Computed values

1. cubic Tl2MnBr6 (Fm-3m): PBEsol VRH shear modulus G 8.77 GPa, VRH-averaged elastic modulus E 23.11 GPa, C11 28.54 GPa, C12 17.27 GPa, C44 11.80 GPa, maximum spin magnetic moment on a single atom 2.903 μ_B
2. cubic CsRbMnI6 (F-43m): r²SCAN VRH shear modulus G 3.35 GPa, VRH-averaged elastic modulus E 9.18 GPa, maximum spin magnetic moment on a single atom 3.707 μ_B, ΔH_mix relative to Rb2MnI6 (Fm-3m) and Cs2MnI6 (Fm-3m) 0.871 meV atom⁻¹, Poisson's ratio (Voigt–Reuss–Hill average) 0.370
3. monoclinic Na3LiMn2Br4Cl4 (Pm): PBEsol VRH shear modulus G 10.15 GPa, VRH-averaged elastic modulus E 25.53 GPa, Γ-point frequency of the computational cell's topmost phonon branch 277.4 cm^-1, maximum spin magnetic moment on a single atom 4.450 μ_B, ΔH_mix relative to Li2MnBr2Cl2 (Pmm2) and Na2MnBr2Cl2 (Pmm2) 3.824 meV atom⁻¹, Poisson's ratio (Voigt–Reuss–Hill average) 0.257
4. orthorhombic NbWMo2 (Immm): PET-OMAD-S (machine-learned potential) VRH shear modulus G 86.14 GPa, VRH-averaged elastic modulus E 230.9 GPa, Poisson's ratio (Voigt–Reuss–Hill average) 0.340, aggregate compressional wave velocity VP 5.393 km/s, polycrystalline transverse sound velocity 2.655 km/s, Debye temperature from elastic constants 352.8 K
5. tetragonal Mg4Zn3O7 (I4/mmm): PBEsol VRH shear modulus G 97.35 GPa, VRH-averaged elastic modulus E 245.2 GPa, C11 312.1 GPa, C12 76.16 GPa
6. Ca2Au2Cu (Immm): MACE-MPA-0 (machine-learned potential) VRH shear modulus G 16.97 GPa, VRH-averaged elastic modulus E 46.06 GPa, Poisson's ratio (Voigt–Reuss–Hill average) 0.357, aggregate compressional wave velocity VP 3.128 km/s, polycrystalline transverse sound velocity 1.475 km/s, Debye temperature from elastic constants 174.1 K
7. monoclinic InAl2NAs2 (Cm): PET-MAD-S 1.6 (machine-learned potential) VRH shear modulus G 46.40 GPa, VRH-averaged elastic modulus E 117.9 GPa, Poisson's ratio (Voigt–Reuss–Hill average) 0.270, empirical Vickers hardness estimate 7.006 GPa, aggregate compressional wave velocity VP 5.561 km/s, polycrystalline transverse sound velocity 3.121 km/s
8. tetragonal Mn3Fe3Ni4 (P4/mmm): MEAM (force field) VRH shear modulus G 60.81 GPa, VRH-averaged elastic modulus E 162.6 GPa, C11 293.4 GPa, C12 81.26 GPa, C13 120.9 GPa, C33 262.2 GPa